short-circuited Mo(110)/Pca2_1-Hf$_{0.5}$Zr$_{0.5}$O$_{2}$(001)/Mo(110) heterostructure, 8-cation-layer monodomain film, cation-ordered, biaxially strained by +2%, sharp interfaces, bcc Mo electrodes strained to the film lattice, P referenced to cubic fluorite by RPBE on r²SCAN+rVV10 geometries (remark: not checked against measurements) → out-of-plane electric field in the film (negative if it opposes the polarization) 0.9 MV/cm